First-principles data

Calculations on an ordered monolayer of the thiol C11H24S (R-SH → RS* + ½ H2, R = undecyl) on Cu(100) (clean surface) (5.26 molecules per nm², 2 per cell) with BEEF-vdW on rev-vdW-DF2 geometries (remark: not checked against measurements; without the metal adatoms that real thiolates bind) yield a reaction energy per molecule relative to the uncoated surface and gas-phase molecules (negative = favorable) of -1.74 eV.
With r²SCAN+rVV10 with HSE06 band edges, we obtain for the point defect Br_Se in cristobalite-like GeSe2 (#122) (remark: a further charge may be stable; this method missed its lab check) a highest stable charge state of 1 e and a lowest stable charge state q of -1 e.
Calculations on CoSi2 (#225) (fluorite-type structure, in compression along [100], other stresses relaxed) with r²SCAN (remark: past the first instability in r2SCAN) yield a ρv² of the softest acoustic phonon as q → 0 (compressive strain ε = 14%) of -31.4 GPa, a ρv² of the softest acoustic phonon as q → 0 (compressive strain ε = 16%) of -82.1 GPa, a ρv² of the softest acoustic phonon as q → 0 (compressive strain ε = 18%) of -188.1 GPa, a ρv² of the softest acoustic phonon as q → 0 (compressive strain ε = 20%) of -679.2 GPa and a ρv² of the softest acoustic phonon as q → 0 (compressive strain ε = 30%) of -125.7 GPa.
Calculations on P on In's site in ZnInGaO4 (R3m) (ordered model, charge +2, no free-carrier scattering, 1e20 defects/cm³) with PBEsol (partly with r²SCAN force constants) + T-matrix and Boltzmann transport (remark: the same calculation in r2SCAN missed its lab check on dopants that give free carriers; the defect's scattering is probably a little low; the real, disordered material conducts heat much less well) yield an average rate of phonon scattering by defects at 0.5 THz from bond-stiffness changes alone of 0.022 ns⁻¹, an average rate of phonon scattering by defects at 1 THz from bond-stiffness changes alone of 0.36 ns⁻¹, an average rate of phonon scattering by defects at 1.5 THz from bond-stiffness changes alone of 2.1 ns⁻¹, an average rate of phonon scattering by defects at 2 THz from bond-stiffness changes alone of 10 ns⁻¹, an average rate of phonon scattering by defects at 3 THz from bond-stiffness changes alone of 76 ns⁻¹ and an average rate of phonon scattering by defects at 4 THz from bond-stiffness changes alone of 88 ns⁻¹.
With r²SCAN-D4/SMD//B3LYP-D4, we obtain for the aqueous cleavage of the Si-O bond of Si(CH3)(OCH3)(CH2OC(O)(C(CH3)(=CH2)))-OCH3 by acid hydrolysis with H3O⁺ (3 further explicit waters, etchant at 1 mol/L, associative path) (remark: this method missed its lab check; probably too high, as the hydronium must stay beside the bond) a Gibbs energy of activation at 25 °C taken as the largest increase from the reactants or any preceding minimum of 63.2 kJ/mol and a common logarithm of the transition-state theory (TST) rate per bond per second in 1 molar etchant at 25 °C of 1.7.
With r²SCAN+rVV10//rev-vdW-DF2, we obtain for SiH3(a) → SiH2(a) + H(a) on the Mo(110) facet (remark: not checked against measurements) an energy of reaction with all species adsorbed separately of -0.45 eV.
With rev-vdW-DF2, we obtain for the reaction Ir(CH3C(O)CHC(CH2)O)* → Ir* + CH3C(O)CHC(CH2)O* on Si-terminated IrSi(011) (axes b < a < c) (remark: this method missed its lab check; the surface itself rearranges; the barrier may be too low, as DFT didn't follow the whole path; DFT didn't follow the whole path) an activation energy from the adsorbed reactant of 1.05 eV.
With B2GP-PLYP-D3(BJ)//ωB97X-D3(BJ), we obtain for gaseous MoBr2(CO) (name: dibromo(carbonyl)molybdenum) (remark: not checked against measurements; spin-contaminated) an E(neutral) − E(anion) with both at the neutral equilibrium geometry of 2.15 eV.
With B2GP-PLYP-D3(BJ)//ωB97X-D3(BJ), we obtain for the electron-induced loss of a singly charged oxygen cation from gas-phase WOBr2 leaving neutral WBr2 and 2 free electrons (remark: not checked against measurements; a ground state's spin is unsure) a thermodynamic threshold (T = 0 K) of 21.56 eV.
Calculations on the reaction Mo(NH2)Cl3* → Mo(NH)Cl3* + H* on Mo/N-terminated β-Mo2N(001) with rev-vdW-DF2 (remark: this method missed its lab check) yield an activation energy from the adsorbed reactant of 1.25 eV.
Calculations on a slab model of the orthorhombic Pca21 HfO2 (101) surface (free-standing, 8 cation layers) (polar axis c, with 3 H2O taken up on each face per 36 Å² cell) with r²SCAN+rVV10 (remark: not checked against measurements) yield an energy of the uncleaved crystal above the bulk monoclinic phase (space group P21/c) of 44.8 meV per cation.
With GGA-PBEsol, we obtain for a missing Al atom in the fcc Al(331) surface (ideal cut) (remark: not checked against measurements) a formation energy referenced to the bulk of 0.17 eV.
With r²SCAN+rVV10//rev-vdW-DF2, we obtain for the elementary step AlHCl* + * → AlH* + Cl* on Al3Ta(110) with Al termination (remark: this method puts whole depositions too far uphill) an energy of reaction with all species adsorbed separately of 0.67 eV.
Calculations on an O atom (bonded to 1 Ga and 3 Zn; 2.64 Å from the defect) at an O vacancy holding one H (charge +1; as H on metal; the missing O was bonded to 2 In and 2 Zn; nearest metals Zn at 1.8 Å, Zn at 1.9 Å, In at 2.2 Å, In at 2.6 Å and Ga at 3.4 Å) in amorphous mixed oxide of indium, gallium and zinc in the atomic proportions 2:1:2 with r²SCAN (remark: such values missed their lab check; a learned potential made the glass; the sign means little, as η is near 1) yield a nuclear quadrupole coupling constant C_Q of ¹⁷O of 2.10 MHz and a quadrupolar asymmetry parameter ηQ of 0.96.
Calculations on an O atom (bonded to 1 In, 1 Ga and 1 Zn; 3.61 Å from the defect) at interstitial H (charge -1; as H on metal; nearest metals In at 1.7 Å, In at 3.1 Å, In at 3.3 Å, Ga at 3.6 Å and Zn at 3.7 Å) in amorphous mixed oxide of indium, gallium and zinc in the atomic proportions 3:1:2 with LAK on r²SCAN geometries (remark: such values missed their lab check; a learned potential made the glass; usually not the lowest form at this charge) yield a nuclear quadrupole coupling constant C_Q of ¹⁷O of 4.83 MHz.
Calculations on the gas-phase dissociation Cu(acac)(CNMe) → Cu(acac) + CNMe (CNMe: methyl isocyanide, acac: acetylacetonato) with PBE0-D3(BJ)//ωB97X-D3(BJ) (remark: not checked against measurements) yield an energy required to break the bond at T = 0 K of 1.86 eV.